DFT results

| Crystal | Symmetry | System | Theory | Remark | Result |
|---|---|---|---|---|---|
| amorphous InGaZnO_x (In/Ga/Zn molar ratio 1/2/1) | - | O atom (bonded to 1 In, 2 Ga and 1 Zn; to 2 Ga and 1 Zn without the defect; 2.49 Å from the defect) at interstitial H (charge -1; as H on metal; nearest metals In at 1.7 Å, Ga at 1.8 Å, Ga at 2.5 Å, Zn at 3.1 Å and Ga at 3.4 Å) | LAK on r2SCAN geometries | such values missed their lab check; a learned potential made the glass; usually not the lowest form at this charge; includes a lasting rearrangement of the glass | C_Q(¹⁷O) -4.42 MHz |
| hydroxylated monoclinic HfO₂(1̄11) with 2.3 terminal OH, 2.3 bridging OH and 2.3 H₂O per nm² | - | reaction O-H* + Sn(NMe2)4 → O-Sn(NMe2)3* + HNMe2 (first ligand exchange), 1.31 nm² cell | transition-state theory on ωB97M-V//r2SCAN+rVV10 | r2SCAN+rVV10 missed its lab check on barriers; a barrierless path may exist; the products lie above the transition state | log10(k/s⁻¹) from the adsorbed state at 100 °C 11.6; log10(k/s⁻¹) from the adsorbed state at 200 °C 11.8; log10(k/s⁻¹) from the adsorbed state at 300 °C 12.0; log10(k/s⁻¹) from the adsorbed state at 400 °C 12.1 |
| otherwise unpassivated Si(001)-(2×1) | - | reaction SiHCl2* → SiHCl* + Cl* (decomposition of an adsorbed fragment; the group's Cl moves to a surface Si atom that is bonded to its site, and its Si atom bonds to a surface Si atom that is bonded to its site) at neighbouring atoms of two dimers in one row (Si-SiHCl2 and Si-H), 2.36 nm² cell | r2SCAN+rVV10 | the reference surface isn't in its lowest form; the reference surface relaxed to a lower form | d(Cl–Si) at the TS (bond formed) 2.13 Å; TS distance between the two Si atoms that become bonded 2.80 Å; d(Si–Cl) at the TS (bond cleaved) 2.99 Å; minimum possible magnitude of the imaginary frequency at the saddle point 99 cm-1 |
| Q³ α-cristobalite SiO₂(101) surface (4.9 SiOH nm⁻²) | - | band of the bend of OH bonded to Si (the 2nd highest in wavenumber of 3 such; one mode per cell) at the reacting site before the step Mg-O-H* + HfCl4 → Mg-O-HfCl3* + HCl (earlier: MgCp2 binds at O-H and loses Cp as CpH, then H2O replaces the grafted group's Cp with OH, releasing CpH), 1.6 nm² cell | rev-vdW-DF2 | such values missed their lab check in r2SCAN+rVV10; other bonds also changed, which the equation doesn't show | vibrational frequency in the harmonic approximation 991 cm-1 |
| fluorinated alpha-Al₂O₃(0001), 10.2 F/nm² | - | ligand transfer F* + Hhfac → hfac* + HF, which hands hfac to a top Al atom (originally bonded to 2 O and 2 F), 1.37 nm² cell | r2SCAN+rVV10 | this method missed its lab check on barriers; a more strongly bound state lies off this path; the starting site has a lower form | largest cumulative energy rise from any state to a later one on the reaction and desorption pathway 0.69 eV |
| amorphous Ga2O3 | - | O atom (of those within 4 Å) whose 1s level changes most at an O vacancy holding one H (charge +1) | LAK ΔSCF on r2SCAN geometries | not checked against measurements; a learned potential made the glass; without the cell's charged background, about 0.2 eV higher per unit of positive charge; some sites include a lasting rearrangement of the glass | ΔE_B(O 1s) relative to the O average in the defect-free film (mean of 24 sites) 0.40 eV; O 1s binding energy minus its mean over O atoms in the defect-free film, lowest of 24 sites -1.02 eV; O 1s core-level binding energy shift relative to the O average in the defect-free film (maximum over 24 sites) 1.20 eV |
| a bilayer of ZrSSe (Se-Zr-S from the bottom) on PtSe2 midway between AbC AbC and AbC BcA stacking | - | sites lettered from the bottom, anions in capitals, strained to a common lattice | HSE06-D3(BJ) on r2SCAN+rVV10 geometries | not checked against measurements | Δφ (electrostatic potential in vacuum, above minus below) 33.6 mV |
| ordered Hf₀.₅Zr₀.₅O₂ | #7 | aluminum–tungsten complex (Al_Hf–W_Hf), an ordered alloy, in its lowest form at each charge | DD-r2SCAN | not checked against measurements | relaxation volume ΔV_rel of the 0 charge state -7.1 Å3 |
| AlN(0001):OH(0.75 ML)+H₂O(0.25 ML) on top Al atoms | - | recoil ejection of N from the surface, kick along the outward normal to the N atom, which has 4 N-Al bonds to the surface and lies 2.87 Å below the highest atom, 1.00 nm² cell at 0 K, one trajectory after a recoil of 16.32 eV | r2SCAN molecular dynamics | - | mag. moment on the N (atomic spheres, 41.99 fs) 1.62 μ_B; mag. moment on the N (atomic spheres, 52.49 fs) 1.70 μ_B; mag. moment on the N (atomic spheres, 62.86 fs) 1.78 μ_B; mag. moment on the N (atomic spheres, 74.76 fs) 1.87 μ_B; mag. moment on the N (atomic spheres, 85.64 fs) 1.88 μ_B |
| a bilayer of H-MoSeTe (Se-Mo-Te from the bottom) in AbA AbA stacking | - | sites lettered from the bottom, anions in capitals | r2SCAN+rVV10 | not checked against measurements | ΔE_tot w.r.t. AbA BcB stacking 81.57 meV per unit cell; interlayer distance between facing atomic planes 4.034 Å; Δφ (electrostatic potential in vacuum, above minus below) 1457.0 mV |
| Be-Zr co-doped h-BN-like GaN (8.33% Be, 8.33% Zr of cation sites), constrained to be planar | - | stress-free, one quasi-random Ga40Be4Zr4N48 cell | r2SCAN+rVV10 | - | effective coordination number of N 3.4; average length of bonds to N 1.924 Å |
| reaction Ru(cyclo[CH2CHCHCHCHCH])(PhEt)* → Ru(PhEt)* + cyclo[CH2CHCHCHCHCH]* on Ru(10-11) | - | PhEt: ethylbenzene | harmonic transition-state theory on r2SCAN+rVV10//rev-vdW-DF2 | the same calculation in rev-vdW-DF2 missed its lab check on barriers; the saddle is mainly another motion than the bond's breaking | common logarithm of the rate constant of the back reaction in s⁻¹ per site, at 300 °C and unit coverages 9.7 |